DFT results

r²SCAN+U run on MnGe2F6 (C2/c) finished: hole mass (at 20° from [101]) = 1.7 m_e, hole mass (along b) = 8.0 m_e, hole mass (at 8° from [10−1]) = 18 m_e
r2SCAN run on Ga2PdSc2 (P4/mbm) finished: mean interband ε2 from 800 to 2500 nm = 32
r2SCAN run on Pd2AgAu5 (Pbam) finished: mean Bader charge (Pd) = 0.04 e, mean Bader charge (Ag) = 0.27 e, mean Bader charge (Au) = -0.07 e
r²SCAN+rVV10 run on PdGe2Te4 (R-3m) finished: states at the Fermi level = 0.43 per eV per atom
r2SCAN run on GaCuSeS (Cc) finished: electron mass (normal to the ab plane) = 0.14 m_e, electron mass (along a) = 0.15 m_e, electron mass (along b) = 0.15 m_e
r2SCAN run on La2Rh2Ir3B4 (Fmmm) (remark: metallic, and in good metals electrons carry most of the heat) finished: bulk over shear modulus = 1.96, longitudinal sound speed = 5.49 km/s, transverse sound speed = 3.03 km/s, mean sound speed = 3.37 km/s, Debye temperature = 413 K, minimum lattice thermal conductivity = 1.1 W/(m K)
r²SCAN+rVV10 run on LiRb2As (Cmcm) finished: electron mass (along a) = 0.19 m_e, electron mass (along c) = 0.20 m_e, electron mass (along b) = 0.22 m_e
r2SCAN run on CrSc3C3 (Cmcm) finished: computed band gap = 0.00 eV
r²SCAN+rVV10 run on C9H14Br5Cu2N (P-1) finished: electrons per atom (filled shells, C 2p) = 2.9, band centre from the valence band top (filled shells, C 2p) = -5.20 eV, electrons per atom (filled shells, Br 4p) = 5.5, band centre from the valence band top (filled shells, Br 4p) = -2.12 eV
r2SCAN run on Sc5Co2Te (I4/mcm) finished: computed band gap with spin-orbit coupling = 0.00 eV
r2SCAN run on ZnNi2Tb2 (Immm) finished: mean interband ε2 from 800 to 2500 nm = 37
r2SCAN run on PaCeAsN2 (I4mm) finished: electrons per atom (filled shells, Pa 5f) = 1.6, band centre from the valence band top (filled shells, Pa 5f) = -2.19 eV, electrons per atom (filled shells, As 4s) = 1.6, band centre from the valence band top (filled shells, As 4s) = -9.80 eV, electrons per atom (filled shells, As 4p) = 3.7, band centre from the valence band top (filled shells, As 4p) = -1.56 eV